Simulation summary

formula  space group  case  theory  remark  result
Rb2PdH6  Fm-3m  -  vdW-DF-C09  doubtful  directionally averaged hole effective mass (harmonic mean) 4.629 mₑ
PbAgAsS4  I-4  -  r2SCAN meta-GGA  -  directionally averaged hole effective mass (harmonic mean) 0.736 mₑ
TiSHCl  R3m  -  rVV10  -  directionally averaged hole effective mass (harmonic mean) 1.219 mₑ; G_VRH 26.17 GPa; isotropic Young's modulus in the Voigt–Reuss–Hill (VRH) scheme 66.65 GPa; elastic modulus C11 171.5 GPa; elastic modulus C12 54.44 GPa
C7BrF4N  Pna2_1  -  r2SCAN+D3(BJ)  doubtful  directionally averaged hole effective mass (harmonic mean) 3.785 mₑ
BaAg2SiS3Se  Cmm2  -  DFT (PBEsol)  -  directionally averaged hole effective mass (harmonic mean) 0.456 mₑ; Γ-point frequency of the computational cell's topmost phonon branch 515.2 cm^-1; energy relative to the Cm ordering 1.532 meV/atom
Li2HPS4  P1  -  GAM  -  directionally averaged hole effective mass (harmonic mean) 1.641 mₑ
Cd2Zn3Se5  I-4m2  +3.6% biaxial strain in the (001) plane  r2SCAN+D3(BJ)  -  directionally averaged hole effective mass (harmonic mean) 0.290 mₑ; elastic strain energy 11.43 meV/atom; ⟨σ_∥⟩ (tension positive) 1.996 GPa
XeF2  I4/mmm  -1.5% uniaxial strain along [001]  r2SCAN+rVV10  -  directionally averaged hole effective mass (harmonic mean) 1.822 mₑ
Tl2SnCl6 (thallium hexachlorostannate)  Fm-3m  +1.5% biaxial strain in the (001) plane, other dimensions held  DFT-LDA  doubtful  directionally averaged hole effective mass (harmonic mean) 1.342 mₑ
beta-dialuminium titanium pentaoxide  -  -2.4% biaxial strain in the (001) plane  DFT (PBEsol)  -  directionally averaged hole effective mass (harmonic mean) 1.173 mₑ; elastic strain energy 15.29 meV/atom; ⟨σ_∥⟩ (tension positive) -9.969 GPa
CsBe4P3  P4/mmm  -  DFT (PBEsol)  -  directionally averaged hole effective mass (harmonic mean) 0.291 mₑ; G_VRH 44.38 GPa; isotropic Young's modulus in the Voigt–Reuss–Hill (VRH) scheme 105.5 GPa; elastic modulus C11 153.5 GPa; elastic modulus C12 9.04 GPa
BaHfN2  P4/nmm  -  DFT (PBEsol)  doubtful  directionally averaged hole effective mass (harmonic mean) 0.855 mₑ
CdAl2O4  P-42m  -  rSCAN  doubtful  directionally averaged hole effective mass (harmonic mean) 4.698 mₑ
Kr (krypton)  Fm-3m  -  optB86b-vdW  -  directionally averaged hole effective mass (harmonic mean) 1.937 mₑ
SO2 (sulfurous anhydride)  Aea2  -  rev-vdW-DF2  -  directionally averaged hole effective mass (harmonic mean) 1.960 mₑ
Cu2B2S3Se  Pc  -  r2SCAN meta-GGA  -  directionally averaged hole effective mass (harmonic mean) 0.519 mₑ; ΔE relative to the C2 ordered structure (50% unlike pairs) 3.100 meV/atom